crystal & theory & remark & adatom adsorption energy, E_ads = E(slab+atom) − E(slab) − E(atom) [eV] \\
\hline
Ta adatom on Cu(110) & RPBE & the same calculation in r2SCAN+rVV10 missed its lab check on metal adatoms; the adatom is metastable, as it's lower once it enters or rearranges the surface & -4.440 \\
Rh self-adatom on Rh(111) with 25 at.% Ru in the outermost layer & DFT-PBEsol & the same calculation in r2SCAN+rVV10 missed its lab check on metal adatoms; the added element's arrangement is assumed & -5.271 \\
a single Mo adatom on Mo(211) & DFT-PBEsol & the same calculation in r2SCAN+rVV10 missed its lab check on metal adatoms & -6.237 \\
Ir adatom on Co(101̄0) & RPBE & the same calculation in r2SCAN+rVV10 missed its lab check on metal adatoms & -5.438 \\
Ru self-adatom on Ru(0001) with 25 at.% Pd in the outermost layer & RPBE & the same calculation in r2SCAN+rVV10 missed its lab check on metal adatoms; the added element's arrangement is assumed & -4.986 \\
a single Mo adatom on W(110) with Ir in a quarter of its top layer & DFT-PBEsol & the same calculation in r2SCAN+rVV10 missed its lab check on metal adatoms; the added element's arrangement is assumed & -6.352 \\
a single Cu adatom on Ta(110) with Ir in a quarter of its top layer & DFT-PBEsol & the same calculation in r2SCAN+rVV10 missed its lab check on metal adatoms; the added element's arrangement is assumed & -3.860 \\
a single O adatom on Pd(111) & RPBE & not checked against measurements; the slab's magnetism may be an artefact & -3.968 \\
single C atom adsorbed on clean TiN(111) with Ti as the outermost layer & rev-vdW-DF2 & not checked against measurements; the program warned about an electronic state & -7.852 \\
single gold atom supported on bare α-Al₂O₃(0001) & r2SCAN+rVV10 & this method missed its lab check on metal adatoms & -1.225 \\
lone copper atom on iridium (111) carrying 25% of a monolayer of carbon & RPBE & the same calculation in r2SCAN+rVV10 missed its lab check on metal adatoms; the added element's arrangement is assumed & -3.199 \\